Q: What does r2SCAN+rVV10 give for amorphous SiLaZrON (18.9 at.% Si, 14.8 at.% La, 4.2 at.% Zr, 49.7 at.% O and 12.4 at.% N) (remark: a learned potential made the glass)?
A: The harmonic specific heat at 100 K is 0.185 J/g·K, the harmonic specific heat at 150 K is 0.272 J/g·K, the harmonic specific heat at 200 K is 0.341 J/g·K, the harmonic specific heat at 250 K is 0.396 J/g·K, the harmonic specific heat at 300 K is 0.439 J/g·K and the harmonic specific heat at 400 K is 0.500 J/g·K.

Q: What does r2SCAN+rVV10 give for amorphous silicon zinc oxide (Si0.69Zn0.31O1.69) (remark: a learned potential made the glass)?
A: The harmonic specific heat at 500 K is 0.816 J/g·K and the harmonic specific heat at 600 K is 0.862 J/g·K.

Task: estimate the r2SCAN+rVV10 result for amorphous aluminum hafnium oxide (Al0.61Hf0.39O1.695) (remark: a learned potential made the glass).
Answer: harmonic specific heat at 500 K 0.510 J/g·K and harmonic specific heat at 600 K 0.532 J/g·K

Q: What does r2SCAN+rVV10 give for amorphous Si53B22Ca18Y7 oxynitride with 30% N (remark: a learned potential made the glass)?
A: The harmonic specific heat at 500 K is 0.907 J/g·K and the harmonic specific heat at 600 K is 0.965 J/g·K.